{"formula": "cubic YbTl3", "sg": "Pm-3m, cubic", "xc": "r²SCAN", "energy of formation [eV/atom]": -0.29, "expt.": "formation enthalpy -0.2841 eV/atom (AuCu3 type, 298 K, DTA)"}
{"formula": "CuV2O6", "sg": "P-1", "xc": "HSE", "remark": "without scattering by spins", "lattice thermal conductivity along a at 300 K by the Boltzmann equation in HSE06 [W/(m K)]": 5.51, "lattice thermal conductivity along b at 300 K by the Boltzmann equation in HSE06 [W/(m K)]": 3.98, "lattice thermal conductivity along c at 300 K by the Boltzmann equation in HSE06 [W/(m K)]": 3.52, "mean lattice thermal conductivity with one isotope of each element at 300 K by the Boltzmann equation in HSE06 [W/(m K)]": 4.13, "lattice thermal conductivity in its best direction at 300 K by the Boltzmann equation in HSE06 [W/(m K)]": 5.79}
{"formula": "(0 1 0) orthorhombic SmCuIn2 surface", "sg": "Cmcm, orthorhombic", "xc": "r²SCAN", "surface energy [J/m2]": 0.87}
{"formula": "orthorhombic SrAgIn4", "sg": "Cmcm, orthorhombic", "xc": "isotropic Eliashberg theory in r2SCAN", "superconducting temperature by isotropic Eliashberg theory [K]": 0.7}